Calculated properties

Crystal	Case	Theory	Remark	Shortest adsorbate–surface O–N distance [angstrom]	Length of the shortest N-H···O H-bond, measured from the surface H atom to the acceptor [angstrom]
atomic O on β-Si3N4(0001) with NH2 and NH groups at 6.0 and 6.0 per nm² respectively	coverage 0.67 per nm²	r2SCAN+rVV10	at best metastable, as a reacted form is lower in r2SCAN+rVV10	1.40	1.72